Simulation summary

Task: estimate the harmonic transition-state theory on rev-vdW-DF2 result for Rh(CH2CHCH2)(CO)2* → Rh(CO)2* + CH2CHCH2* on Rh(111) precovered with 9.9 H atoms/nm² (cell cross-section 1.01 nm^2) (remark: this method missed its lab check on clean surfaces' barriers; the barrier may be too high, as the path starts above the reactants' lowest state; may be too fast, as any rise to the separated fragments isn't counted).
Answer: log10 of the forward rate constant in s⁻¹ (200 °C) -4.0, log10 of the forward rate constant in s⁻¹ (300 °C) -1.1, log10 of the forward rate constant in s⁻¹ (400 °C) 1.0 and log10 of the reaction probability per collision from the gas (300 °C, if the layer doesn't block it) 0.0

Q: What does harmonic transition-state theory on RPBE//rev-vdW-DF2 give for CH3OH* → CH3O* + H* on Ir(111) at a MeCp precoverage of 1.9 nm⁻² (cell cross-section 1.61 nm^2)?
A: The log10 of the forward rate constant in s⁻¹ (200 °C) is 2.3, the log10 of the forward rate constant in s⁻¹ (300 °C) is 3.8, the log10 of the forward rate constant in s⁻¹ (400 °C) is 4.9 and the log10 of the backward rate constant in s⁻¹ (300 °C, per site at unit coverages) is 10.2.